DFT results

1. 4H-SiC (P63mc), Cu on Si's site, 4H polytype, charge -1, spin 1, on the hexagonal site of Si, about C3v symmetry, nucleus: C with 4 Si at 1.88 to 1.89 Å, 4.8 Å from the atom with the most spin, mean of 3 alike: DD-PBE0 on HSE06 geometries (remark: not fully relaxed) isotropic ¹³C hyperfine coupling a 2.53 MHz, axial ¹³C hyperfine coupling b (A∥ = a + 2b) 0.94 MHz, net spin on the atom (in its Voronoi cell) 0.015 electrons